{"compound": "bare Rh(111)", "system": "surface Rh atom (bonded to 9 Rh, and to O of the adsorbate; 0.1 Å above the adsorbate-free surface's top heavy atom) beside intact adsorbed tBuOH, coverage 1.01 per nm²", "method": "r2SCAN+rVV10", "d_min(Rh–Rh) [Å]": 2.69, "longest Rh-Rh bond distance [Å]": 2.71, "Rh–O bond length to the adsorbate [Å]": 2.21}